{"compound": "reaction H₂* → 2 H* on Al-terminated Al₃Ti(110) precovered with 11.4 Cl per nm²", "system": "1.4 nm² cell", "method": "rev-vdW-DF2", "remark": "the layer has a lower arrangement that the search missed; the barrier may be far too high, as the path may not begin at the reactant's lowest pose; the surface itself rearranges; may include a further rebuilding of the surface; a lower path may have been missed; DFT didn't follow the whole path", "d(H–H) at the saddle point for the bond being cleaved [Å]": 1.04, "ν_imag of the transition state (magnitude, slab frozen) [1/cm]": 722, "net QTAIM charge on the adsorbate in the transition state [e]": -0.65, "ZPE difference between transition state and initial state [eV]": -0.07}